Relaxed structures from a DFT study of these cases:
- N on O's site with added F near the interface of amorphous SiO2 on amorphous InGaZnO4
- N on O's site near the interface of amorphous SiO2 on amorphous InGaZnO4

They can include metastable forms and reference structures, such as a clean host or a free molecule. Learned potentials proposed many of the starting structures, and made any amorphous part.

A periodic cell (FGa20In20NO149Si35Zn20, charge +3, net moment 1 μB), relaxed in r2SCAN:
246
Lattice="11 0 0 0 11 0 0 0 26.3236" pbc="T T T"
O 6.896 4.545 0.02
Si 9.37 10.108 0.082
O 4.745 10.297 0.103
O 7.675 9.964 0.212
Zn 0.466 5.873 0.435
O 9.837 0.567 0.452
O 6.748 1.891 0.464
Zn 8.885 2.139 0.466
O 1.596 7.518 0.508
O 4.663 3.75 0.591
Ga 6.301 0.139 0.735
O 2.172 2.503 0.689
O 2.097 10.4 0.822
In 5.404 5.801 0.903
O 9.566 6.091 0.955
O 6.571 7.524 1.15
O 10.054 9.069 1.163
In 8.567 7.662 1.731
Ga 0.979 8.831 1.821
Zn 3.042 3.873 1.899
O 9.075 3.315 2.006
O 1.112 4.777 2.034
In 1.932 1.046 2.157
O 6.051 10.804 2.519
Ga 10.686 3.734 2.713
O 4.314 5.452 2.686
Zn 4.604 9.438 2.7
O 2.763 8.534 2.872
Zn 7.84 2.476 3.142
O 0.135 7.558 3.059
O 0.716 10.336 3.15
O 0.501 2.173 3.218
O 6.002 2.881 3.183
O 3.177 2.581 3.421
O 3.51 10.992 3.379
Zn 0.975 5.925 3.618
O 8.163 8.537 3.606
Zn 3.742 7.049 3.711
Ga 5.529 4.536 3.816
Zn 7.454 10.315 3.816
O 6.983 5.663 3.912
O 8.544 0.921 4.049
In 5.045 1.254 4.042
Ga 2.225 9.923 4.169
O 10.363 4.694 4.351
O 5.14 8.318 4.371
In 10.617 0.814 4.473
In 9.915 7.955 4.635
Zn 6.829 7.431 4.841
O 2.417 6.17 4.885
Ga 2.51 2.23 5.117
In 8.396 4.912 5.298
O 6.302 10.996 5.327
O 1.617 0.613 5.385
O 4.731 4.622 5.486
O 7.177 3.255 5.647
O 10.054 9.927 5.602
O 2.405 9.098 5.772
O 4.16 1.841 5.929
O 8.558 6.935 5.858
Zn 5.168 9.409 6.048
O 9.982 2.048 6.088
Zn 10.879 3.788 6.146
O 1.814 3.613 6.158
O 0.117 7.284 6.207
Ga 1.909 7.429 6.234
In 7.854 1.349 6.262
Ga 3.123 4.962 6.338
N 9.001 10.148 6.272
Ga 5.608 3.578 6.786
O 6.268 8.018 7.058
O 9.452 4.783 7.231
In 1.971 10.546 7.319
O 2.909 6.467 7.409
Ga 9.935 6.621 7.492
O 4.21 10.164 7.562
Ga 4.482 0.983 7.681
O 6.049 1.926 7.651
O 6.509 4.915 7.83
O 3.907 3.972 7.912
O 0.12 0.144 8.027
Zn 10.358 1.83 8.109
Ga 7.502 8.814 8.117
F 7.384 10.736 8.06
O 8.458 2.194 8.349
O 2.75 1.267 8.373
Zn 5.644 6.627 8.406
O 9.184 8.139 8.356
Ga 2.413 3.056 8.598
Ga 7.927 3.982 8.637
O 1.432 8.877 8.577
Zn 10.463 9.502 8.564
O 0.584 3.298 8.772
O 0.292 6.234 8.795
Ga 6.877 1.346 9.387
In 2.241 7.023 9.378
O 4.346 7.635 9.494
O 5.086 0.65 9.736
Ga 10.769 4.717 9.664
O 6.878 8.905 9.849
In 4.822 9.578 9.839
Zn 4.948 4.162 9.87
O 8.921 4.93 9.889
O 6.678 3.168 10.016
O 3.259 3.07 10.332
Zn 1.194 9.636 10.443
O 6.182 5.936 10.497
O 3.382 5.616 10.58
O 10.344 10.27 10.62
O 7.725 0.614 10.898
In 3.206 1.123 10.949
O 3.01 10.09 10.959
Ga 7.901 5.825 11.216
In 8.379 9.539 11.16
O 0.527 4.948 11.336
O 1.523 7.917 11.279
O 9.784 2.514 11.355
Ga 4.711 6.694 11.353
Zn 2.385 4.286 11.573
Ga 10.554 0.871 11.672
O 8.896 7.295 11.711
O 1.28 1.484 11.867
In 7.778 2.556 11.857
O 4.81 8.401 12.145
In 0.24 6.815 12.461
O 5.747 2.531 12.573
Zn 10.563 3.799 12.607
O 7.683 4.582 12.571
In 2.775 8.834 12.933
O 3.603 1.097 13.062
O 4.537 5.616 13.086
O 7.623 9.406 13.093
O 9.924 10.956 13.208
O 2.417 4.081 13.494
Si 5.081 1.411 13.595
O 2.199 6.782 13.558
O 5.91 0.051 13.711
O 10.225 5.449 13.664
Zn 8.562 7.753 13.669
O 10.456 8.353 13.666
Ga 5.793 9.053 13.651
O 1.388 10.183 13.764
In 1.82 1.871 13.947
In 6.053 4.334 13.877
Zn 7.91 0.125 13.984
O 8.231 2.023 14.035
Si 3.114 5.5 13.976
O 10.846 2.61 14.112
Si 10.836 9.873 14.071
O 6.62 7.551 14.458
O 4.113 9.115 14.618
O 5.165 2.548 14.771
Si 9.475 2.508 14.99
Si 9.813 5.398 15.231
O 9.113 3.982 15.542
O 3.526 5.511 15.531
O 8.709 6.599 15.466
O 6.466 5.146 15.64
O 10.309 10.041 15.604
Si 7.051 6.613 15.725
O 2.356 1.871 15.868
O 0.124 5.61 16.118
O 9.747 1.523 16.227
Si 4.073 9.587 16.199
O 5.375 10.539 16.316
O 7.891 10.756 16.402
O 2.743 10.381 16.616
Si 9.507 10.981 16.641
Si 2.508 0.92 17.145
O 4.439 3.61 17.081
Si 3.644 5.003 17.072
O 6.71 7.291 17.135
O 4.295 8.351 17.185
Si 6.527 0.108 17.279
O 6.314 1.7 17.45
Si 0.629 5.456 17.644
O 2.134 4.858 17.651
Si 4.971 2.431 18.032
O 4.517 5.985 18.026
Si 5.318 7.381 17.976
O 1.206 0.986 18.089
O 3.788 1.325 18.075
O 9.928 10.715 18.157
O 0.62 6.954 18.256
O 10.601 4.508 18.46
O 6.541 10.398 18.722
Si 10.917 0.706 19.006
O 10.048 2.044 19.269
O 5.791 7.974 19.411
O 5.357 3.032 19.482
O 2.626 8.056 19.605
Si 10.335 3.554 19.744
Si 1.166 7.358 19.713
Si 5.911 9.524 19.932
O 4.378 9.909 20.304
O 0.349 0.031 20.392
O 3.128 4.022 20.423
O 0.177 8.4 20.455
O 1.308 6.007 20.578
O 0.66 3.483 20.657
Si 4.698 3.839 20.708
O 9.106 4.121 20.66
O 5.292 5.34 20.894
Si 3.345 8.798 20.862
Si 1.766 4.553 21.084
Si 0.628 9.725 21.288
O 6.758 9.748 21.277
O 2.193 9.571 21.69
O 4.05 7.643 21.768
O 4.918 3.02 22.083
Si 5.027 6.398 22.089
Si 8.812 3.98 22.244
O 7.518 3.063 22.516
O 6.479 6.977 22.459
O 1.927 4.679 22.685
O 10.818 9.85 22.66
O 6.077 0.841 22.84
Si 6.756 10.378 22.786
O 10.165 3.426 22.939
O 8.909 8.052 22.862
Si 6.106 2.434 23.001
O 8.548 5.416 23.022
O 8.328 10.618 23.14
Si 7.868 6.89 23.231
O 4.382 5.563 23.354
Si 9.452 9.495 23.395
Si 2.929 5.041 23.881
O 6.051 9.412 23.854
Si 10.575 3.441 24.503
O 5.808 2.848 24.551
O 2.339 6.318 24.724
O 0.74 2.358 24.784
O 2.994 3.682 24.784
O 7.594 6.933 24.851
O 9.754 9.453 24.982
O 2.977 0.896 25.127
O 10.885 4.932 25.12
O 2.856 9.081 25.054
O 9.123 3.168 25.231
Si 2.248 2.358 25.39
In 8.713 5.251 25.609
In 6.158 8.446 25.597
Si 2.77 7.564 25.667
Si 3.156 10.457 25.888
Si 5.97 3.202 26.111
O 4.319 7.256 26.137

A periodic cell (FGa20In20NO149Si35Zn20, charge +3, net moment 1 μB), relaxed in r2SCAN:
246
Lattice="11 0 0 0 11 0 0 0 26.3236" pbc="T T T"
O 6.933 4.491 0.032
Si 9.336 10.061 0.102
O 7.636 9.943 0.254
O 4.6 10.247 0.308
O 9.8 0.528 0.423
O 6.691 1.851 0.413
Zn 8.841 2.098 0.421
Zn 0.482 5.714 0.392
O 4.656 3.771 0.545
O 1.642 7.351 0.512
O 2.193 2.54 0.605
Ga 6.238 0.109 0.728
O 9.588 6.016 0.845
In 5.472 5.771 0.932
O 1.931 10.349 0.874
O 6.688 7.446 1.14
O 10.074 9.04 1.179
In 8.674 7.529 1.81
Ga 0.931 8.598 1.766
Zn 3.071 3.911 1.865
O 9.042 3.276 1.962
O 1.113 4.675 2.031
In 1.991 1.121 2.066
O 5.981 10.874 2.528
Zn 4.488 9.488 2.624
Ga 10.674 3.629 2.661
O 4.325 5.464 2.686
O 10.965 7.31 2.884
O 2.545 8.537 2.902
O 0.388 1.967 3.039
Zn 7.788 2.507 3.118
O 5.954 2.929 3.17
O 3.351 10.978 3.325
O 3.109 2.58 3.374
Zn 0.921 5.812 3.648
O 8.219 8.628 3.589
Zn 3.709 7.073 3.669
O 0.249 9.921 3.783
Zn 7.382 10.348 3.798
Ga 5.567 4.591 3.855
O 7 5.762 3.889
In 4.972 1.27 3.986
O 8.48 0.964 4.096
O 5.108 8.361 4.24
Ga 2.078 9.937 4.215
O 10.378 4.576 4.306
In 10.559 0.837 4.534
In 10.098 8.199 4.519
Zn 6.877 7.541 4.819
O 2.381 6.209 4.858
Ga 2.494 2.249 5.117
In 8.462 5.034 5.25
O 6.217 0.034 5.282
O 1.58 0.639 5.36
O 4.706 4.69 5.487
O 7.165 3.426 5.578
O 8.73 7.065 5.74
O 2.605 9.152 5.782
O 4.135 1.845 5.863
O 1.781 3.673 6.048
Zn 5.07 9.427 5.98
O 9.935 2.081 6.096
N 8.624 9.993 6.132
O 9.793 10.093 6.116
In 7.768 1.512 6.199
Zn 10.866 3.804 6.211
Ga 1.991 7.496 6.2
O 0.197 7.606 6.204
Ga 3.092 4.98 6.357
Ga 5.618 3.713 6.802
O 6.284 8.048 6.937
O 9.513 4.913 7.168
In 1.974 10.571 7.325
O 2.912 6.508 7.404
Ga 9.985 6.765 7.388
O 6.055 2.01 7.547
O 4.243 10.21 7.563
Ga 4.477 1.046 7.65
O 6.541 5.031 7.802
O 10.996 0.104 7.855
O 3.874 3.993 7.896
Ga 7.499 8.85 8.035
F 7.552 10.813 7.961
Zn 10.334 1.837 8.138
O 2.706 1.326 8.221
O 8.452 2.297 8.298
O 9.198 8.226 8.311
Zn 5.643 6.696 8.422
Ga 2.414 3.056 8.67
O 0.571 3.353 8.736
Ga 7.901 4.059 8.668
O 0.319 6.333 8.734
O 1.506 9.017 8.695
Zn 10.547 9.497 8.758
Ga 6.89 1.414 9.318
In 2.26 7.098 9.403
O 4.35 7.69 9.485
O 5.102 0.741 9.592
Ga 10.771 4.822 9.609
O 6.858 8.973 9.745
In 4.806 9.658 9.757
O 8.929 4.989 9.88
O 6.675 3.229 9.955
Zn 4.944 4.203 9.969
O 3.273 3.09 10.352
O 6.162 5.955 10.495
O 3.374 5.662 10.614
Zn 1.331 9.799 10.599
O 10.429 10.344 10.649
O 7.75 0.611 10.758
O 3.156 10.232 11.033
In 8.377 9.582 11.096
In 3.538 1.252 11.25
Ga 7.873 5.813 11.244
O 0.505 5 11.306
O 1.57 7.995 11.301
O 9.717 2.509 11.374
Ga 4.722 6.712 11.412
Zn 2.341 4.308 11.577
O 8.845 7.312 11.671
Ga 10.639 0.96 11.762
O 1.377 1.565 11.925
In 7.657 2.475 11.861
O 5.558 2.115 12.199
O 4.84 8.407 12.184
In 0.306 6.849 12.49
Zn 10.445 3.86 12.558
O 7.587 4.516 12.554
In 2.846 8.864 12.993
O 7.651 9.462 13.018
O 4.592 5.616 13.111
O 9.96 10.992 13.234
O 3.59 1.041 13.379
O 2.446 4.12 13.5
O 10.174 5.506 13.638
O 2.243 6.799 13.557
Zn 8.559 7.789 13.615
O 10.436 8.363 13.645
Si 5.149 1.445 13.654
Ga 5.83 9.113 13.672
O 1.395 10.136 13.744
O 5.953 0.042 13.837
Zn 7.934 0.125 14.025
In 1.846 2.012 14.049
O 8.232 2.034 14.008
In 6.085 4.319 14.031
Si 3.165 5.525 13.986
O 10.83 2.678 14.067
Si 10.848 9.874 14.07
O 6.708 7.635 14.462
O 4.156 9.097 14.67
O 5.369 2.572 14.752
Si 9.474 2.534 14.96
Si 9.808 5.43 15.226
O 9.095 4.011 15.513
O 3.553 5.55 15.541
O 8.75 6.649 15.53
O 10.321 10.034 15.605
O 6.478 5.275 15.726
Si 7.097 6.723 15.767
O 2.106 1.988 16.026
O 0.154 5.606 16.076
O 9.765 1.534 16.186
Si 4.077 9.631 16.227
O 5.402 10.529 16.391
O 7.915 10.767 16.429
O 2.753 10.475 16.549
Si 9.532 10.996 16.633
O 4.447 3.657 17.097
Si 3.677 5.053 17.087
O 6.702 7.465 17.132
Si 2.485 0.967 17.19
Si 6.558 0.129 17.317
O 4.227 8.41 17.253
O 6.357 1.722 17.462
Si 0.642 5.485 17.613
O 2.163 4.942 17.664
O 3.819 1.357 18.045
Si 5.002 2.459 18.001
O 4.565 6.034 18.026
Si 5.311 7.457 17.983
O 9.96 10.719 18.145
O 0.577 6.979 18.243
O 1.294 0.889 18.275
O 10.62 4.511 18.41
O 6.572 10.448 18.785
Si 10.915 0.683 19.054
O 10.058 2.045 19.23
O 5.784 8.012 19.436
O 5.39 3.037 19.466
O 2.593 8.087 19.595
Si 10.351 3.556 19.687
Si 1.14 7.372 19.697
Si 5.902 9.558 19.96
O 4.361 9.935 20.316
O 3.142 4.032 20.382
O 0.204 0.024 20.488
O 1.309 6.012 20.545
O 0.154 8.39 20.479
O 0.669 3.486 20.611
O 9.114 4.12 20.599
Si 4.71 3.844 20.669
Si 3.321 8.819 20.849
O 5.302 5.347 20.858
Si 1.774 4.557 21.035
Si 0.59 9.71 21.328
O 6.715 9.736 21.338
O 4.024 7.646 21.749
O 2.17 9.591 21.685
Si 5.016 6.405 22.043
O 4.913 3.02 22.05
Si 8.813 3.946 22.173
O 7.518 3.035 22.447
O 6.463 6.996 22.427
O 1.931 4.674 22.639
O 10.829 9.786 22.739
O 8.895 8.024 22.833
Si 6.738 10.376 22.835
O 6.068 0.843 22.871
O 10.155 3.374 22.876
Si 6.103 2.44 22.964
O 8.542 5.38 22.96
Si 7.859 6.851 23.17
O 8.32 10.588 23.173
O 4.398 5.541 23.304
Si 9.431 9.448 23.416
Si 2.963 4.974 23.823
O 6.024 9.459 23.954
Si 10.574 3.365 24.435
O 5.825 2.895 24.507
O 0.742 2.28 24.713
O 3.032 3.572 24.664
O 2.401 6.214 24.738
O 7.587 6.859 24.791
O 9.671 9.35 25.015
O 10.908 4.847 25.051
O 2.807 9.004 25.126
O 2.93 0.796 25.164
O 9.124 3.1 25.174
Si 2.248 2.301 25.316
In 8.716 5.188 25.522
In 6.261 8.362 25.605
Si 2.818 7.461 25.677
Si 3.057 10.378 25.967
Si 5.961 3.195 26.076
O 4.375 7.221 26.154

A periodic cell (FGa20In20NO149Si35Zn20, charge +3, net moment 1 μB), relaxed in r2SCAN:
246
Lattice="11 0 0 0 11 0 0 0 26.3236" pbc="T T T"
O 6.905 4.499 0.02
Si 9.322 10.066 0.107
O 7.618 9.949 0.23
O 4.596 10.253 0.309
O 6.686 1.857 0.421
Zn 0.464 5.736 0.435
O 9.778 0.526 0.476
Zn 8.836 2.106 0.452
O 2.162 2.538 0.642
O 4.643 3.761 0.561
O 1.604 7.382 0.553
Ga 6.231 0.116 0.735
In 5.45 5.774 0.93
O 9.571 6.002 0.893
O 1.927 10.363 0.902
O 6.675 7.443 1.148
O 10.036 9.024 1.172
In 8.657 7.522 1.848
Ga 0.893 8.642 1.846
Zn 3.054 3.908 1.887
O 9.055 3.28 1.995
In 1.968 1.11 2.104
O 1.107 4.684 2.066
O 5.979 10.87 2.534
Zn 4.499 9.472 2.63
Ga 10.685 3.618 2.706
O 4.322 5.45 2.692
O 10.923 7.328 2.937
O 2.578 8.519 2.909
O 0.409 1.975 3.136
Zn 7.807 2.486 3.146
O 5.972 2.913 3.201
O 3.37 10.98 3.335
O 3.118 2.581 3.4
O 8.189 8.613 3.616
Zn 0.897 5.839 3.673
Zn 3.712 7.06 3.673
O 0.336 9.918 3.655
Ga 5.569 4.582 3.844
Zn 7.378 10.345 3.802
O 7.006 5.741 3.906
In 4.98 1.26 4.006
O 8.477 0.949 4.094
O 5.11 8.343 4.246
Ga 2.119 9.92 4.219
O 10.396 4.569 4.352
In 10.541 0.772 4.572
In 10.062 8.245 4.574
Zn 6.87 7.525 4.843
O 2.385 6.194 4.87
Ga 2.474 2.226 5.118
O 6.208 0.006 5.312
In 8.472 5.005 5.252
O 1.579 0.605 5.386
O 4.728 4.662 5.488
O 7.201 3.386 5.641
O 8.733 7.024 5.771
O 2.657 9.146 5.794
O 4.104 1.791 5.885
O 9.654 10.026 5.873
Zn 5.049 9.411 5.989
O 9.954 2.07 6.12
O 1.811 3.637 6.123
Zn 10.877 3.781 6.234
Ga 1.999 7.5 6.214
O 0.207 7.582 6.206
In 7.788 1.454 6.269
Ga 3.113 4.985 6.336
N 8.574 10.253 6.423
Ga 5.662 3.735 6.815
O 6.306 8.069 6.919
O 9.485 4.87 7.209
In 2.028 10.584 7.338
O 2.944 6.504 7.39
Ga 9.986 6.731 7.385
Ga 4.508 1.062 7.646
O 6.033 2.065 7.627
O 4.276 10.231 7.615
O 0.114 0.134 7.939
O 3.9 4.01 7.901
O 6.552 5.03 7.864
Ga 7.579 8.966 7.895
Zn 10.342 1.814 8.13
F 7.222 10.908 8.199
O 9.208 8.187 8.325
O 2.773 1.311 8.363
O 8.463 2.27 8.376
Zn 5.793 6.792 8.472
Ga 2.415 3.091 8.608
Ga 7.96 4.062 8.644
O 1.515 8.942 8.606
Zn 10.557 9.472 8.571
O 0.579 3.339 8.718
O 0.343 6.293 8.713
Ga 6.891 1.427 9.438
In 2.293 7.063 9.364
O 4.375 7.71 9.492
Ga 10.805 4.794 9.615
O 6.907 8.896 9.661
O 5.108 0.746 9.776
Zn 4.949 4.239 9.845
In 4.869 9.661 9.771
O 8.966 4.973 9.9
O 6.688 3.256 10.027
O 3.251 3.112 10.328
O 3.471 5.652 10.547
O 6.246 6.047 10.486
Zn 1.246 9.694 10.473
O 10.358 10.274 10.571
O 7.787 0.675 10.938
In 3.256 1.17 10.96
In 8.373 9.505 11.021
O 3.066 10.129 10.976
Ga 7.949 5.887 11.211
O 0.594 5 11.277
Ga 4.762 6.767 11.347
O 1.564 7.952 11.267
O 9.853 2.572 11.357
Ga 10.527 0.883 11.602
Zn 2.467 4.358 11.587
O 8.959 7.349 11.68
O 1.288 1.388 11.841
In 7.843 2.68 11.854
O 4.858 8.456 12.151
In 0.284 6.837 12.446
O 5.789 2.567 12.572
Zn 10.794 3.781 12.615
O 7.675 4.676 12.578
In 2.825 8.883 12.921
O 7.627 9.43 12.963
O 3.644 1.13 13.068
O 4.553 5.708 13.083
O 9.966 10.974 13.176
O 2.398 4.206 13.478
Si 5.12 1.458 13.605
O 10.289 5.44 13.624
O 2.221 6.893 13.584
Zn 8.588 7.821 13.637
O 5.952 0.096 13.733
Zn 7.957 0.192 13.711
O 10.497 8.375 13.65
Ga 5.826 9.118 13.654
O 1.401 10.239 13.825
In 6.039 4.399 13.868
In 1.753 1.528 13.965
O 8.28 2.059 13.98
Si 3.12 5.586 13.975
O 10.912 2.571 14.121
Si 10.831 9.89 14.075
O 6.695 7.674 14.505
O 4.133 9.177 14.616
O 5.22 2.601 14.772
Si 9.514 2.508 14.966
Si 9.857 5.406 15.187
O 8.758 6.614 15.419
O 9.16 3.99 15.502
O 3.557 5.576 15.526
O 6.486 5.221 15.616
O 10.273 10.047 15.588
Si 7.11 6.67 15.728
O 2.38 1.806 15.841
O 0.155 5.624 16.093
O 9.726 1.519 16.211
Si 4.097 9.591 16.214
O 5.378 10.561 16.356
O 7.89 10.727 16.513
O 2.757 10.35 16.671
Si 9.489 10.981 16.653
O 4.436 3.625 17.043
Si 3.67 5.038 17.057
Si 2.532 0.907 17.156
O 6.783 7.3 17.167
O 4.344 8.323 17.151
Si 6.526 0.126 17.328
O 6.33 1.727 17.45
O 2.162 4.913 17.647
Si 0.641 5.468 17.624
Si 4.981 2.459 18.006
O 4.573 5.98 18.026
Si 5.368 7.381 17.975
O 1.242 1.01 18.111
O 3.809 1.344 18.07
O 9.991 10.701 18.145
O 0.576 6.958 18.256
O 10.631 4.486 18.425
O 6.488 10.458 18.796
Si 10.948 0.701 19.007
O 10.06 2.029 19.256
O 5.79 7.993 19.417
O 5.354 3.073 19.452
O 2.58 8.048 19.613
Si 10.353 3.542 19.713
Si 1.113 7.362 19.715
Si 5.867 9.534 19.968
O 4.326 9.893 20.327
O 0.368 0.032 20.402
O 3.13 4.085 20.406
O 0.129 8.407 20.462
O 0.671 3.475 20.639
O 9.111 4.106 20.617
O 1.245 6.012 20.584
Si 4.695 3.861 20.684
O 5.324 5.343 20.894
Si 3.301 8.773 20.876
Si 1.752 4.569 21.072
Si 0.596 9.721 21.304
O 6.684 9.719 21.34
O 2.152 9.526 21.728
O 4.02 7.613 21.768
O 4.896 3.01 22.045
Si 5.021 6.389 22.087
Si 8.801 3.949 22.194
O 7.498 3.043 22.465
O 6.459 7 22.47
O 1.917 4.688 22.674
O 10.772 9.87 22.67
O 8.899 8.04 22.846
Si 6.699 10.368 22.839
O 6.035 0.838 22.858
O 10.14 3.379 22.903
Si 6.082 2.434 22.97
O 8.539 5.391 22.964
Si 7.869 6.863 23.194
O 8.275 10.594 23.179
O 4.389 5.529 23.342
Si 9.415 9.483 23.407
Si 2.943 4.986 23.866
O 5.985 9.45 23.955
O 5.795 2.879 24.513
Si 10.556 3.374 24.465
O 0.721 2.287 24.742
O 3.005 3.584 24.703
O 2.383 6.229 24.775
O 7.606 6.879 24.815
O 9.696 9.412 24.999
O 10.892 4.856 25.084
O 2.914 0.809 25.188
O 9.107 3.107 25.2
O 2.782 9.016 25.152
Si 2.225 2.307 25.353
In 8.707 5.196 25.56
In 6.242 8.372 25.62
Si 2.783 7.48 25.722
Si 3.045 10.389 25.99
Si 5.943 3.191 26.081
O 4.346 7.237 26.187

A periodic cell (FGa20In20NO149Si35Zn20, charge +4), relaxed in r2SCAN:
246
Lattice="11 0 0 0 11 0 0 0 26.3236" pbc="T T T"
Si 9.392 10.138 0.054
Zn 0.622 5.639 0.318
O 7.694 9.931 0.282
O 9.804 0.602 0.42
O 6.738 1.852 0.377
O 4.658 10.238 0.396
Zn 8.832 2.171 0.535
O 4.708 3.757 0.547
O 1.76 7.333 0.494
O 2.189 2.558 0.626
O 9.722 5.949 0.74
Ga 6.321 0.135 0.774
In 5.532 5.727 0.865
O 1.973 10.409 0.876
O 10.242 9.122 1.053
O 6.798 7.375 1.286
In 8.966 7.545 1.64
Ga 1.065 8.68 1.633
Zn 3.088 3.94 1.861
O 1.113 4.695 2.05
In 1.939 1.204 2.145
O 9.006 3.274 2.097
Zn 4.46 9.591 2.498
O 4.364 5.519 2.637
O 6.079 10.912 2.566
Ga 10.652 3.671 2.737
O 10.996 7.461 2.817
O 2.552 8.63 2.852
O 0.409 2.058 3.233
O 5.988 2.905 3.171
O 3.41 0.068 3.291
O 8.31 8.668 3.315
Zn 7.851 2.532 3.393
O 3.18 2.661 3.377
Zn 6.648 7.557 3.433
Zn 0.862 5.913 3.592
Zn 3.627 7.115 3.616
Ga 5.512 4.554 3.823
O 0.337 10.159 3.829
Zn 7.511 10.402 3.807
O 7.014 5.703 3.874
In 5.057 1.247 4.057
O 5.064 8.413 4.064
Ga 2.167 10.025 4.202
O 8.599 0.952 4.307
O 10.257 4.791 4.255
In 10.192 8.51 4.394
O 2.322 6.288 4.816
In 10.702 0.92 4.875
Ga 2.62 2.394 5.125
O 6.295 10.945 5.333
O 1.819 0.747 5.391
In 8.282 5.037 5.352
O 4.726 4.768 5.464
O 7.143 3.3 5.561
O 8.405 7.689 5.705
O 2.517 9.139 5.735
O 8.998 9.721 5.838
O 4.285 2.029 5.928
O 1.791 3.785 5.993
O 9.973 2.404 6.11
Zn 10.907 4.091 6.055
O 0.023 7.58 6.142
Zn 5.252 9.293 6.059
Ga 1.851 7.534 6.179
N 8.246 8.802 6.248
In 7.816 1.426 6.325
Ga 3.104 5.087 6.323
Ga 5.502 3.576 6.768
O 9.511 5.222 6.991
O 10.97 0.16 7.333
In 2.05 10.594 7.297
O 2.793 6.576 7.387
O 6.069 7.988 7.357
O 4.193 10.224 7.442
O 6.094 1.932 7.683
O 6.567 4.882 7.739
Ga 10.162 6.831 7.654
Ga 4.541 0.96 7.799
O 3.841 4.075 7.806
Zn 10.469 1.921 8.003
F 7.609 10.722 8.031
O 8.53 2.224 8.313
Ga 7.421 8.765 8.279
O 2.773 1.335 8.422
O 9.219 8.233 8.419
Zn 5.547 6.453 8.478
Zn 10.421 9.743 8.46
O 1.376 9.006 8.567
Ga 2.522 3.154 8.696
Ga 7.822 3.942 8.736
O 0.648 3.328 8.808
O 0.372 6.22 8.871
Ga 6.969 1.269 9.402
In 2.25 7.131 9.424
O 4.356 7.601 9.593
O 5.156 0.575 9.709
Ga 10.744 4.696 9.726
O 8.894 5.011 9.815
O 6.973 8.966 10.035
O 6.817 3.069 10.052
In 4.914 9.507 10.103
O 3.379 3.128 10.41
O 10.417 10.494 10.354
Zn 1.202 9.726 10.452
O 6.095 5.745 10.623
Zn 5.191 3.849 10.724
O 3.142 5.739 10.745
O 7.813 0.593 10.902
In 3.241 1.153 11.016
O 3.036 10.124 11.001
O 9.75 2.61 11.326
Ga 7.878 5.779 11.297
O 1.446 8.032 11.309
In 8.521 9.635 11.333
O 0.444 4.958 11.393
Ga 4.625 6.627 11.417
Ga 10.603 1.001 11.565
Zn 2.284 4.267 11.613
O 1.305 1.634 11.82
O 8.855 7.275 11.761
In 7.774 2.438 11.979
O 4.807 8.385 12.153
O 5.64 2.479 12.28
In 0.261 6.828 12.498
O 7.654 4.5 12.632
Zn 10.451 3.845 12.672
O 9.921 10.859 12.901
In 2.753 8.872 12.965
O 3.552 1.18 13.113
O 4.537 5.527 13.111
O 7.642 9.436 13.242
Si 5.08 1.521 13.535
O 2.346 4.113 13.541
O 2.222 6.808 13.55
O 5.838 0.082 13.566
O 10.183 5.503 13.696
Zn 8.552 7.737 13.711
O 10.455 8.373 13.672
Ga 5.786 9.054 13.657
O 1.366 10.254 13.715
In 1.82 1.958 14.001
Si 3.106 5.506 13.994
Si 10.807 9.927 13.951
O 8.232 1.929 14.096
O 10.787 2.567 14.095
In 6.044 4.236 14.052
Zn 7.69 0.096 14.275
O 6.566 7.493 14.411
O 4.114 9.12 14.62
O 5.271 2.481 14.787
Si 9.455 2.513 15.03
Si 9.766 5.43 15.26
O 10.235 10.22 15.447
O 9.059 4.003 15.507
O 3.506 5.56 15.546
O 8.674 6.64 15.509
Si 7.005 6.653 15.74
O 6.457 5.177 15.753
O 2.146 1.994 15.963
O 0.084 5.616 16.136
Si 4.065 9.643 16.186
O 9.722 1.613 16.329
O 5.425 10.522 16.292
O 7.895 10.789 16.421
O 2.748 10.49 16.511
Si 9.52 0.042 16.633
Si 2.486 0.985 17.147
O 4.417 3.665 17.094
Si 3.625 5.048 17.086
O 6.641 7.432 17.092
O 4.212 8.441 17.232
Si 6.515 0.133 17.303
O 6.338 1.724 17.437
O 2.118 4.906 17.668
Si 0.603 5.461 17.657
O 3.817 1.347 18.019
Si 4.986 2.466 17.982
O 4.495 6.048 18.021
Si 5.266 7.454 17.963
O 9.99 10.68 18.112
O 1.271 0.94 18.203
O 0.557 6.953 18.286
O 10.596 4.472 18.45
O 6.521 10.436 18.755
Si 10.933 0.666 19.03
O 10.047 1.999 19.277
O 5.394 3.033 19.443
O 5.765 7.998 19.41
O 2.597 8.031 19.629
Si 10.351 3.514 19.728
Si 1.133 7.338 19.736
Si 5.876 9.538 19.943
O 4.339 9.913 20.306
O 3.152 4.047 20.353
O 0.296 10.989 20.434
O 0.157 8.368 20.511
O 0.685 3.443 20.633
Si 4.719 3.845 20.645
O 9.126 4.099 20.649
O 1.277 5.978 20.585
O 5.333 5.338 20.843
Si 3.334 8.779 20.868
Si 1.785 4.527 21.041
Si 0.626 9.696 21.323
O 6.693 9.695 21.319
O 2.191 9.54 21.721
O 4.074 7.629 21.768
O 4.909 3.011 22.022
Si 5.063 6.381 22.044
Si 8.829 3.918 22.219
O 6.513 6.957 22.445
O 7.509 3.047 22.493
O 1.984 4.634 22.643
O 10.843 9.832 22.715
O 6.054 0.824 22.813
O 8.93 8.025 22.829
Si 6.74 10.365 22.803
Si 6.085 2.417 22.942
O 10.161 3.305 22.902
O 8.592 5.364 23.045
O 8.327 10.607 23.08
Si 7.902 6.858 23.2
O 4.458 5.504 23.3
Si 9.438 9.482 23.363
Si 3.013 4.965 23.817
O 6.085 9.463 23.974
Si 10.649 3.294 24.443
O 5.777 2.833 24.488
O 0.821 2.206 24.69
O 3.062 3.599 24.71
O 2.487 6.246 24.706
O 7.652 6.897 24.834
O 0.034 4.784 24.997
O 9.659 9.426 24.963
O 3.057 0.832 25.208
O 9.222 3.069 25.235
O 2.896 9.038 25.154
Si 2.304 2.305 25.34
In 8.793 5.146 25.436
Si 2.923 7.478 25.65
In 6.348 8.387 25.648
Si 5.986 3.171 26.035
Si 3.13 10.413 25.999
O 4.492 7.243 26.127
O 6.97 4.479 26.241
